Simulation summary

| Compound | Space group | Case | Functional | Remark | Result |
|---|---|---|---|---|---|
| PdCrO4 | I41md | - | optB88-vdW | - | average DOS within approximately ±0.4 eV of the Fermi level 0.428 states/eV per atom; degree of spin polarisation around E_F 43.19 %; maximum local spin moment 1.757 Bohr magnetons |
| AgScSn | #186 | (10-10)-oriented surface, thickness t = 3.9 Å | LDA | - | work function 4.42 eV |
| SSb | #164 | Sb-site Te (site 2 of 3), 1 out of 18 | rVV10 | - | energy of substitution 1.03 eV |
| Ba2Bi2O2Te3 | #12 | (010)-oriented surface, thickness t = 4.3 Å | r²SCAN | - | surface formation energy 0.36 J/m² |
| H-phase AlNTi2 | - | Al-site Co, 1 out of 8 | HSE | doubtful: it includes the strain energy of another functional's geometry | energy of substitution 2.06 eV |
| Al2Fe3Ge | #194 | - | r²SCAN | - | average DOS within approximately ±0.4 eV of the Fermi level 0.471 states/eV per atom; degree of spin polarisation around E_F -15.55 %; maximum local spin moment 2.099 Bohr magnetons |
| Cd6ZnS7 | I-4m2 | neutral Zn-on-Cd antisite (site 1 of 3), 28-atom cell, from the pure elements | HSE | - | formation energy -0.29 eV |
| ordered K3Zn0.5Cd0.5H5 | #121 | - | GGA-PBEsol | - | hole effective mass m_h* harmonically averaged over directions 1.820 m_0; Voigt–Reuss–Hill shear modulus 12.22 GPa; Young's modulus (Voigt–Reuss–Hill average) 29.76 GPa; Γ-point frequency of the computational cell's topmost phonon branch 1524 cm^-1; mixing enthalpy with respect to I4/mcm K3ZnH5 and I4/mcm K3CdH5 1.688 meV atom⁻¹; isotropic Poisson ratio (VRH) 0.218 |
| CaLaO6Ti2 | #155 | neutral Ti vacancy, 40-site supercell | GGA-PBEsol | - | average DOS within approximately ±0.4 eV of the Fermi level 0.000 states/eV per atom |
| Ni4Zn | #87 | (110)-oriented surface, thickness t = 3.9 Å | GGA-PBEsol | - | work function 4.55 eV |
| niobium indium carbide MAX phase | #194 | neutral C vacancy, 32-atom simulation cell, with respect to the elemental phases | GGA-PBEsol | - | formation energy 2.71 eV |
| AlCaGaIr | #160 | (11-20)-oriented surface, thickness t = 17.1 Å | BEEF-vdW | doubtful: it includes the strain energy of another functional's geometry | surface formation energy 1.19 J/m² |